the TiN/o-Hf$_{0.5}$Zr$_{0.5}$O$_{2}$/TiN stack in short circuit ((001)-oriented Pca2_1 film, N-terminated (111) electrodes) (8 cation planes thick, ordered alloy, rock-salt TiN strained to fit the film, abrupt single-domain model, polarization counted from cubic fluorite, with 1 O added for each outermost cation at its top interface, polarized toward the top interface) was studied in LDA on r2SCAN+rVV10 geometries (remark: not checked against measurements; an electrode reconstructed; an electrode reconstructed in the reference capacitor; includes any change in the interface's reconstruction), where its energy change from the stoichiometric interface (relative to O2 at 0 K, uncorrected) equals -2.51 eV per O added.
a zero-bias MIM junction of FE HfO$_{2}$(001) (Pca2_1) with W(110) on both sides (8 cation planes thick, bcc W strained to fit the film, abrupt single-domain model, polarization counted from cubic fluorite, with 1 O added for each outermost cation at its top interface, polarized toward the top interface) was studied in PBEsol with a finer k-mesh on r2SCAN+rVV10 geometries (remark: not checked against measurements; includes any change in the interface's reconstruction), where its energy change from the stoichiometric interface (relative to O2 at 0 K, uncorrected) equals -3.85 eV per O added.
Within r2SCAN+rVV10, the IrO$_{2}$/o-Hf$_{0.5}$Zr$_{0.5}$O$_{2}$/IrO$_{2}$ stack in short circuit ((001)-oriented Pca2_1 film, O-terminated (100) electrodes) (8 cation planes thick, ordered alloy, rutile IrO2 strained to fit the film, abrupt single-domain model, polarization counted from cubic fluorite, with 1/2 O added for each outermost cation at its top interface, polarized toward the top interface, reached by spontaneous reversal from the opposite polarity) (remark: not checked against measurements; the reference film became distorted at an interface; includes any change in the interface's reconstruction) is found to have an energy change from the stoichiometric interface (relative to O2 at 0 K, uncorrected, with the stoichiometric capacitor polarized the opposite way) of -0.27 eV per O added.